DFT results

According to r2SCAN ΔSCF, the amorphous oxide of Ga and Zn in the atomic ratio 5:1 (pristine) (remark: such values missed their lab check; a learned potential made the glass) has a change in the mean binding-energy difference O 1s less Ga 2p (relative to crystalline β-Ga2O3, mean over 8 quenched samples) of -0.08 eV, a change in the mean binding-energy difference O 1s less Ga 2p (relative to crystalline β-Ga2O3, lowest of 8 quenched samples) of -0.13 eV, a change in the mean binding-energy difference O 1s less Ga 2p (relative to crystalline β-Ga2O3, highest of 8 quenched samples) of 0.01 eV, a scatter (1σ) of the change in the mean binding-energy difference O 1s less Ga 2p (over 8 quenched samples) of 0.04 eV, a change in the mean binding-energy difference O 1s less Zn 2p (relative to crystalline ZnO, mean over 8 quenched samples) of -0.02 eV and a change in the mean binding-energy difference O 1s less Zn 2p (relative to crystalline ZnO, lowest of 8 quenched samples) of -0.20 eV.